compound & space group & theory & remark & computed band gap [eV] & measured \\
\hline
CdSb & Pbca & DFT-LDA & doubtful: the gap is so narrow that the bands may be crossed or inverted & 0.02 & band gap 0.48 eV (orthorhombic) \\
La2TaSbO8 & No. 8 & HSE & - & 4.86 & - \\